DFT results

hexagonal tungsten mononitride (space group P-6m2) by DFT (r2SCAN) → electronic DOS in a window of about ±0.2 eV centered on the Fermi energy 0.491 states/eV per atom, ⟨vF⟩ 7.368 10⁵ m/s, ΔE relative to the WZ phase -21.24 meV atom⁻¹
Pb2SiC (space group P-6m2) by rev-vdW-DF2 → electronic DOS in a window of about ±0.2 eV centered on the Fermi energy 0.773 states/eV per atom, ⟨vF⟩ 3.897 10⁵ m/s
InGaNSb (space group P3m1), in the InAlNSb lattice by DFT (PBEsol) → electronic DOS in a window of about ±0.2 eV centered on the Fermi energy 0.213 states/eV per atom
Mn2CoPd (space group P4/mmm), uniaxial [001] strain of -2% by DFT (LDA) → electronic DOS in a window of about ±0.2 eV centered on the Fermi energy 0.665 states/eV per atom, ⟨vF⟩ 3.054 10⁵ m/s, spin polarisation in the vicinity of the Fermi level 47.24 %, maximum local spin moment 3.360 μ_B
PbRuO3 (space group Pm-3m) by DFT (PBEsol) → electronic DOS in a window of about ±0.2 eV centered on the Fermi energy 0.590 states/eV per atom, spin polarisation in the vicinity of the Fermi level -1.76 %, maximum local spin moment 0.997 μ_B
KEuPt2As2 (space group P-3m1) by DFT (PBEsol) (remark: doubtful) → electronic DOS in a window of about ±0.2 eV centered on the Fermi energy 1.183 states/eV per atom, spin polarisation in the vicinity of the Fermi level 30.59 %
CoFe (space group Cmmm) by DFT (r2SCAN) → electronic DOS in a window of about ±0.2 eV centered on the Fermi energy 0.510 states/eV per atom, ⟨vF⟩ 5.617 10⁵ m/s, spin polarisation in the vicinity of the Fermi level -48.34 %, maximum local spin moment 2.766 μ_B [measured: Fe0.5Co0.5 (B2, Pm-3m): ordered moment = 3 μB (for Fe, ordered alloy, approximate value, polarised neutron diffraction)]
ordered Hf0.25Zr0.75C (space group Pm-3m) by DFT (PBEsol) → electronic DOS in a window of about ±0.2 eV centered on the Fermi energy 0.134 states/eV per atom, Hill shear modulus 175.9 GPa, polycrystalline Young's modulus (Hill) 424.6 GPa, C11 509.7 GPa, C12 107.3 GPa, C44 160.8 GPa
Nb2CS (space group Pmc21), at 4.5 GPa by DFT (LDA) → electronic DOS in a window of about ±0.2 eV centered on the Fermi energy 0.281 states/eV per atom
Cu2ZnSnO4 (space group P-3m1), P = 8 GPa by DFT (LDA) (remark: doubtful) → electronic DOS in a window of about ±0.2 eV centered on the Fermi energy 0.446 states/eV per atom
LiPb (space group Fd-3m), on the lattice of LiIn by DFT (r2SCAN) → electronic DOS in a window of about ±0.2 eV centered on the Fermi energy 0.323 states/eV per atom, ⟨vF⟩ 7.565 10⁵ m/s
hcp indium (space group P63/mmc) by optB88-vdW → electronic DOS in a window of about ±0.2 eV centered on the Fermi energy 0.473 states/eV per atom, ⟨vF⟩ 12.39 10⁵ m/s
CaPbNb2O6 (space group P4/mmm) by DFT (PBEsol) → electronic DOS in a window of about ±0.2 eV centered on the Fermi energy 0.330 states/eV per atom
Ba2TiMnO6 (space group P4/mmm), in the Sr2TiMnO6 lattice by DFT (PBEsol) (remark: doubtful) → electronic DOS in a window of about ±0.2 eV centered on the Fermi energy 0.116 states/eV per atom, spin polarisation in the vicinity of the Fermi level 98.07 %
Ti2Co3Al3 (space group P-4m2) by DFT (PBEsol) → electronic DOS in a window of about ±0.2 eV centered on the Fermi energy 0.983 states/eV per atom
Sn2ZnTe3 (space group P-3m1) by rSCAN (remark: doubtful) → electronic DOS in a window of about ±0.2 eV centered on the Fermi energy 0.156 states/eV per atom